- reactant complex of the gas-phase oxidative addition Ru(tmm)(CO)2 + N2H4 → Ru(NH2)2(tmm)(CO)2, singlet; tmm: trimethylenemethane: ωB97X-D3(BJ) bond length d_N–N of the cleaving bond 1.43 Å, Mayer bond order of the breaking N–N bond 1.07, bond distance d_Ru–N of the shorter bond created by the reaction 2.19 Å, Mayer bond order (MBO) of the shorter Ru–N bond made in the reaction 0.39, Ru···N separation for the longer bond made in the reaction 3.06 Å, Mayer bond order of the longer Ru-N bond formed in the reaction 0.02